Simulation summary

transition-state theory on rev-vdW-DF2//r2SCAN+rVV10 gives dimethylbis(methylcyclopentadienyl)hafnium adsorbed on a full inhibitor layer of bis(dimethylamino)dimethylsilane (bound by SiMe2(NMe2)2 + H* → SiC4H12N* + C2H7N; 1.7 per nm²) on amorphous HfO2 film surface with an areal OH density of 6.7/nm² (lateral cell area: 1.19 nm²) (remark: not checked against measurements; crowded by its periodic images; one patch of a glass that a learned potential made; with estimated vibrations) a log10 of the molecular desorption rate constant in s⁻¹ at 150 °C of 12.6. transition-state theory on optB88-vdW//r2SCAN+rVV10 predicts that bis(ethylcyclopentadienyl)ruthenium adsorbed on a full inhibitor layer of butanethiol (bound by BuSH + OH* → C4H9S* + H2O; 5.6 per nm²) on Cu native-oxide surrogate, Cu2O(100) with 5.6 bridging OH per square nanometer (lateral cell area: 1.43 nm²) (remark: not checked against measurements; crowded by its periodic images; with estimated vibrations) has a log10 of the molecular desorption rate constant in s⁻¹ at 150 °C of 10.8 and a log10 of the molecular desorption rate constant in s⁻¹ at 250 °C of 12.3. transition-state theory on r2SCAN+rVV10 predicts that BCl3 adsorbed on methylated amorphous SiO2 with 2.8 × 10¹⁴ Si-CH3/cm² and 1.4 × 10¹⁴ OH/cm² (SiOCH model) (lateral cell area: 1.45 nm²) (remark: not checked against measurements; one patch of a glass that a learned potential made; the slab may have a lower form) has a log10 of the molecular desorption rate constant in s⁻¹ at 150 °C of 12.8. transition-state theory on optB88-vdW//r2SCAN+rVV10 predicts that MoO2Cl2 adsorbed on a full inhibitor layer of butanethiol (bound by BuSH + OH* → C4H9S* + H2O; 5.2 per nm²) on amorphous InGaZnO4 with 6.9 OH per nm² (1.16 nm² cell) (remark: not checked against measurements; one patch of a glass that a learned potential made; the slab has a lower form; with estimated vibrations) has a log10 of the molecular desorption rate constant in s⁻¹ at 250 °C of 12.5. transition-state theory on rev-vdW-DF2//r2SCAN+rVV10 gives bis(ethylcyclopentadienyl)ruthenium adsorbed on a full inhibitor layer of 3-hexyne (bound by hexyne → C6H9* + ½ H2; 3.3 per nm²), less one molecule per cell, on bare Mo(110) surface (lateral cell area: 1.54 nm²) (remark: not checked against measurements; with estimated vibrations) a log10 of the molecular desorption rate constant in s⁻¹ at 150 °C of 12.2. transition-state theory on rev-vdW-DF2//r2SCAN+rVV10 predicts that tetrakis(tert-butoxo)hafnium adsorbed on a full inhibitor layer of butanethiol (bound by BuSH → C4H9* + S* + ½ H2; 2.7 per nm²) on bare W(110) (1.48 nm² cell) (remark: not checked against measurements; the inhibitors move aside, over an unknown barrier; with estimated vibrations) has a log10 of the molecular desorption rate constant in s⁻¹ at 150 °C of 12.6. transition-state theory on optB88-vdW//r2SCAN+rVV10 gives HfCl4 adsorbed on a full inhibitor layer of trichloro(propyl)silane (bound by Si(nPr)Cl3 → SiC3H7Cl2* + Cl*; 2.0 per nm²) on bare Cu(111) surface (lateral cell area: 1.48 nm²) (remark: not checked against measurements; the adsorbed precursor has a lower state, perhaps behind a barrier; with estimated vibrations) a log10 of the molecular desorption rate constant in s⁻¹ at 150 °C of 10.9, a log10 of the molecular desorption rate constant in s⁻¹ at 250 °C of 12.0 and a log10 of the molecular desorption rate constant in s⁻¹ at 350 °C of 12.7. transition-state theory on r2SCAN+rVV10 gives a full inhibitor layer of octylphosphonic acid (bound by OctPO3H2 → OctPO3H2*) on amorphous Al2O3 film surface with an areal OH density of 7.2/nm² (1.11 nm² slab cell, inhibitor loading 4.5 molecules/nm²) (remark: this method missed its lab check on layers' densities and losses; one patch of a glass that a learned potential made; some protons have moved; the slab has a lower form) a log10 of the molecular desorption rate constant in s⁻¹ at 150 °C of -1.0, a log10 of the molecular desorption rate constant in s⁻¹ at 250 °C of 3.5, a log10 of the molecular desorption rate constant in s⁻¹ at 350 °C of 6.6 and a log10 of the molecular desorption rate constant in s⁻¹ at 450 °C of 8.8. transition-state theory on optB88-vdW//r2SCAN+rVV10 gives tetrakis(dimethylamido)hafnium adsorbed on a full inhibitor layer of aniline (bound by aniline → C6H6N* + ½ H2; 4.5 per nm²) on bare TiN(100) (1.78 nm² cell) (remark: not checked against measurements; its electronic state is in doubt; with estimated vibrations) a log10 of the molecular desorption rate constant in s⁻¹ at 150 °C of 10.1, a log10 of the molecular desorption rate constant in s⁻¹ at 250 °C of 11.9 and a log10 of the molecular desorption rate constant in s⁻¹ at 350 °C of 13.0. transition-state theory on rev-vdW-DF2//r2SCAN+rVV10 predicts that GeH4 adsorbed on Si0.5Ge0.5(100)-2×1 surface with one hydrogen atom bonded to each end of every dimer (lateral cell area: 1.22 nm²) (remark: not checked against measurements; one random arrangement of the alloy) has a log10 of the molecular desorption rate constant in s⁻¹ at 150 °C of 12.9. transition-state theory on ωB97M-V//r2SCAN+rVV10 gives aniline adsorbed on 2×1-reconstructed Si(100) with both atoms of each dimer terminated by one H apiece (lateral cell area: 1.18 nm²) (remark: not checked against measurements) a log10 of the molecular desorption rate constant in s⁻¹ at 150 °C of 11.9 and a log10 of the molecular desorption rate constant in s⁻¹ at 250 °C of 12.7. transition-state theory on optB88-vdW//r2SCAN+rVV10 predicts that HfCl4 adsorbed on a full inhibitor layer of 1-hexyne (bound by BuCCH → C6H9* + ½ H2; 6.3 per nm²) on bare Ru(0001) surface (lateral cell area: 1.57 nm²) (remark: not checked against measurements; with estimated vibrations) has a log10 of the molecular desorption rate constant in s⁻¹ at 150 °C of 12.4. transition-state theory on optB88-vdW//r2SCAN+rVV10 gives tricarbonyl(trimethylenemethane)ruthenium adsorbed on a full inhibitor layer of acetic acid (bound by AcOH → C2H3O2* + H*; 3.2 per nm²) on pristine C54-TiSi2(001) (lateral cell area: 1.57 nm²) (remark: not checked against measurements; the slab has a lower form; with estimated vibrations) a log10 of the molecular desorption rate constant in s⁻¹ at 150 °C of 10.2, a log10 of the molecular desorption rate constant in s⁻¹ at 250 °C of 11.9 and a log10 of the molecular desorption rate constant in s⁻¹ at 350 °C of 13.1. transition-state theory on ωB97M-V//r2SCAN+rVV10 predicts that MoO2Br2 adsorbed on AlN(0001) fully covered by NH2 and NH3 in a 3:1 ratio, one per top Al site (lateral cell area: 1.00 nm²) (remark: not checked against measurements; includes a surface proton's move; the polar slab has an unscreened field) has a log10 of the molecular desorption rate constant in s⁻¹ at 150 °C of 12.4. transition-state theory on rev-vdW-DF2//r2SCAN+rVV10 gives bis(ethylcyclopentadienyl)ruthenium adsorbed on a full inhibitor layer of (dimethylamino)trimethylsilane (bound by SiMe3(NMe2) + H* → SiC3H9* + C2H7N; 2.5 per nm²) on amorphous RuO2 film on Ru(0001) bearing 3.8 OH/nm² (model of the native oxide on Ru) (lateral cell area: 1.57 nm²) (remark: not checked against measurements; its electronic state is in doubt; one patch of a glass that a learned potential made; with estimated vibrations) a log10 of the molecular desorption rate constant in s⁻¹ at 150 °C of 12.1. transition-state theory on optB88-vdW//r2SCAN+rVV10 gives bis(ethylcyclopentadienyl)ruthenium adsorbed on a full inhibitor layer of ethanol (bound by EtOH + OH* → C2H5O* + H2O; 4.7 per nm²) on amorphous Ta2O5 film surface with an areal OH density of 4.7/nm² (lateral cell area: 1.27 nm²) (remark: not checked against measurements; one patch of a glass that a learned potential made; the slab has a lower form; with estimated vibrations) a log10 of the molecular desorption rate constant in s⁻¹ at 150 °C of 9.4, a log10 of the molecular desorption rate constant in s⁻¹ at 250 °C of 11.1 and a log10 of the molecular desorption rate constant in s⁻¹ at 350 °C of 12.3. transition-state theory on r2SCAN+rVV10 gives tetraisopropoxohafnium adsorbed on a full inhibitor layer of acetic acid (bound by AcOH + NH2* → C2H3O2* + NH3; 4.3 per nm²) on amorphous Si3N4 with 4.3×10¹⁴ cm⁻² NH2 and 4.3×10¹⁴ cm⁻² NH (lateral cell area: 1.16 nm²) (remark: not checked against measurements; crowded by its periodic images; one patch of a glass that a learned potential made; the slab has a lower form; with estimated vibrations) a log10 of the molecular desorption rate constant in s⁻¹ at 150 °C of 10.6.